DFT results

Calculations on the Mn-Au-Zn compound MnAu6Zn (Cmcm, no. 63) with r2SCAN yield a highest magnetic moment on any atom of 4.35 μ_B, a volume magnetization μ_0M of 0.00 T, a modulus of the electron spin polarization P(E_F) of 0.00 % and a ferromagnetic stabilization energy relative to the lowest competing magnetic order of -58 meV per magnetic atom. Calculations on MgNiFeSnSe4 (P4mm) with r2SCAN+rVV10 yield a highest magnetic moment on any atom of 2.59 μ_B, a volume magnetization μ_0M of 0.01 T, a modulus of the electron spin polarization P(E_F) of 1 % and a ferromagnetic stabilization energy relative to the lowest competing magnetic order of -131 meV per magnetic atom. With r2SCAN, we obtain for K2Mn3AlGe4 (P4/nmm) a highest magnetic moment on any atom of 3.94 μ_B, a volume magnetization μ_0M of 0.00 T, a modulus of the electron spin polarization P(E_F) of 0.00 % and a ferromagnetic stabilization energy relative to the lowest competing magnetic order of -67 meV per magnetic atom. With r2SCAN, we obtain for the Ca-Ni compound CaNi (R-3m, no. 166) (remark: the magnetic order is undecided) a highest magnetic moment on any atom of 0.17 μ_B, a volume magnetization μ_0M of 0.03 T, a modulus of the electron spin polarization P(E_F) of 29 % and a ferromagnetic stabilization energy relative to the lowest competing magnetic order of -0.1 meV per magnetic atom. With r2SCAN, we obtain for Gd2RuO5 (gadolinium ruthenium oxide) (Pnma, no. 62) (remark: the magnetic order is undecided) a highest magnetic moment on any atom of 6.87 μ_B, a volume magnetization μ_0M of 0.00 T and a ferromagnetic stabilization energy relative to the lowest competing magnetic order of -7 meV per magnetic atom. Calculations on ReMnGe2 (rhenium manganese germanide) (P21/m, no. 11) with r2SCAN (remark: the magnetic order is undecided) yield a highest magnetic moment on any atom of 3.45 μ_B, a volume magnetization μ_0M of 0.00 T, a modulus of the electron spin polarization P(E_F) of 0.00 % and a ferromagnetic stabilization energy relative to the lowest competing magnetic order of -3 meV per magnetic atom. Calculations on Ni2OsO4 (nickel osmium oxide) (I41/amd, no. 141) with r2SCAN+U yield a highest magnetic moment on any atom of 1.73 μ_B and a volume magnetization μ_0M of 0.00 T. With r2SCAN+U, we obtain for SrMnWO6 (strontium manganese tungsten oxide) (P-1, no. 2) a highest magnetic moment on any atom of 2.52 μ_B, a volume magnetization μ_0M of 0.00 T and a ferromagnetic stabilization energy relative to the lowest competing magnetic order of -22 meV per magnetic atom.